Q: What does GAM give for ordered Ta₁.₂₅Nb₀.₇₅MnIn (space group I4mm) (remark: doubtful: it includes the strain energy of another functional's geometry)?
A: The ΔE_mix vs. P4/mmm Nb₂MnIn and P4/mmm Ta₂MnIn is 0.145 meV per atom.